Computed values

CuNiIr<sub>2</sub> (P-6m2) by PBE => in-plane ρλ product 6.132 10⁻¹⁶ Ω m², product of resistivity and electron mean free path along the c direction 12.06 10⁻¹⁶ Ω m²
hcp Sc, under an applied pressure of 3 GPa by PBE => in-plane ρλ product 13.53 10⁻¹⁶ Ω m², product of resistivity and electron mean free path along the c direction 5.016 10⁻¹⁶ Ω m²
Pd<sub>2</sub>Si (I4/mmm) by PBE => in-plane ρλ product 13.49 10⁻¹⁶ Ω m², product of resistivity and electron mean free path along the c direction 6.849 10⁻¹⁶ Ω m²
W<sub>2</sub>TaMo (P4/mmm), in the unit cell of TiTaW<sub>2</sub> by PBEsol => in-plane ρλ product 10.02 10⁻¹⁶ Ω m², product of resistivity and electron mean free path along the c direction 9.758 10⁻¹⁶ Ω m²